Task: estimate the RPBE//rev-vdW-DF2 result for atomic N adsorbed on Al-terminated D023-ZrAl3(110) (remark: the same calculation in rev-vdW-DF2 missed its lab check).
Answer: formation energy (against NH3(g) and H2(g)) -0.11 eV

Q: What does RPBE//rev-vdW-DF2 give for HfCp2(NH)Cl adsorbed on Hf/N-terminated HfN(100) (remark: the same calculation in rev-vdW-DF2 missed its lab check)?
A: The formation energy (against Hf(s), CH4(g), HCl(g), NH3(g) and H2(g)) is 9.04 eV.

Task: estimate the r²SCAN+rVV10//rev-vdW-DF2 result for adsorbed Al(C2H5)2 on Al-terminated NiAl(100) (remark: the same calculation in rev-vdW-DF2 missed its lab check).
Answer: formation energy (against Al(s), CH4(g) and H2(g)) 1.63 eV

Q: What does r²SCAN+rVV10//rev-vdW-DF2 give for CH2CCHCC on Al/Cu-terminated η2-CuAl(001) (axis setting b < c < a) (remark: the same calculation in rev-vdW-DF2 missed its lab check)?
A: The formation energy (against CH4(g) and H2(g)) is 7.61 eV.

Q: What does RPBE//rev-vdW-DF2 give for CH2NC(CH3)NCH adsorbed on Al/Ru-terminated RuAl(110) (remark: the same calculation in rev-vdW-DF2 missed its lab check; some starts fell apart, so it may be short-lived)?
A: The formation energy (against CH4(g), NH3(g) and H2(g)) is 6.02 eV.

Q: What does optB88-vdW//rev-vdW-DF2 give for CH2C adsorbed on Al/Cu-terminated θ-CuAl2(101) (remark: the same calculation in rev-vdW-DF2 missed its lab check; the surface itself rearranges)?
A: The formation energy (against CH4(g) and H2(g)) is 2.73 eV.

Q: What does HISS give for an O vacancy near the interface of amorphous Al2O3 on SnO(001) (2.8 Å into the SnO from interface 2, at a site bonded to 4 Sn, Fermi level at the VBM of SnO, against O2 molecules) (remark: one site in one model; not checked against measurements)?
A: The formation energy (charge +1) is 4.30 eV and the formation energy (charge 0) is 4.32 eV.

Task: estimate the HISS result for an O vacancy holding one H in amorphous In2O3 (in cells of 150 atoms) (mean over sites, Fermi level at the conduction band minimum, against ½O2 and ½H2) (remark: a learned potential made the glass; not checked against measurements; some of its traps are shallow in r2SCAN, and may ionise in a larger cell).
Answer: formation energy (charge -1) 5.04 eV

Q: What does RPBE//rev-vdW-DF2 give for Hf(CH3O)(MeCp) adsorbed on Si-terminated HfSi(210) (axes b < c < a) (remark: the same calculation in rev-vdW-DF2 missed its lab check)?
A: The formation energy (against Hf(s), CH4(g), H2O(g) and H2(g)) is 5.78 eV.

Task: estimate the HISS result for interstitial H near the interface of SiO2 on relaxed Si0.25Ge0.75(001) (1.8 Å into the Si0.25Ge0.75 from interface 2, bonded to 1 Ge + 1 Si at charge +1, bonded to 1 Si at charge -1, Fermi level at the VBM of Si0.25Ge0.75, against H2 molecules) (remark: one site in one model; not checked against measurements).
Answer: formation energy (charge +1) 0.64 eV, formation energy (charge 0) 1.02 eV and formation energy (charge -1) 1.40 eV

Q: What does optB88-vdW//rev-vdW-DF2 give for adsorbed SiH2CH3 on iPr-amd-precovered (1.3 nm⁻²) Ni/Si-terminated NiSi(111) (1.54 nm² cell, iPr-amd: N,N'-diisopropylacetamidinate) (remark: the same calculation in rev-vdW-DF2 missed its lab check on clean surfaces)?
A: The formation energy (against CH4(g), SiH4(g) and H2(g)) is -0.64 eV.

Task: estimate the rev-vdW-DF2 result for COH adsorbed on Rh(100) (remark: this method missed its lab check).
Answer: formation energy (against CH4(g), H2O(g) and H2(g)) 0.75 eV